DFT results

crystal  space group  system  theory  result
Pd  -  (110) film, about 8 Å thick, with Pt for the outermost Pd  optB88-vdW  work function 5.64 eV
Mg$_4$SSe$_3$(11$\bar{2}$0) surface  P$\bar{6}$m2  11.1 Å thick layer  LDA  EA 3.51 eV
Li$_4$NH  -  film with its surfaces parallel to the (001) planes, t ≈ 10 Å, outermost Li atoms replaced with Na  BLYP  EA 0.76 eV
β-ZrNBr  -  2D slab, N = 3 layers  PBE+D3(BJ)  reciprocal of the direction-averaged inverse hole effective mass 3.394 m₀
InGaPAs  P3m1  neutral Ga-on-As antisite (next to 3 Ga and 1 In), 32-atom cell  SCAN  theoretical ε(lowest unoccupied) − ε(highest occupied) 0.000 eV
GeSi$_5$N$_8$  Pm  neutral Ge$_{i}$, pure-element reservoirs, 28-atom supercell  PBEsol  energy of formation 5.34 eV
PdPb2  I4/mcm  -  r2SCAN  N(E) within ~0.2 eV of E$_F$ 0.466 states/eV per atom
In$_3$GaBr$_3$  Pm$\bar{3}$m  Al$_{Ga}$, substituted fraction x = 1/4  LDA  substitution energy E$_{sub}$ 0.30 eV